When the NaZrS$_{2}$(11-20) surface (R-3m, No. 166) (film 7.2 angstroms in thickness) is calculated with GGA-PBEsol, the DOS within ~0.2 eV of E$_{F}$ is 0.363 states/eV per atom. When substitutional Hf on the Ti site (site 1 of 2) in Ti$_{4}$AlSiC$_{2}$ (P-6m2, No. 187) (1 of 16 replaced) is calculated with r2SCAN+D3(BJ), the substitution energy E$_{sub}$ is 0.25 eV.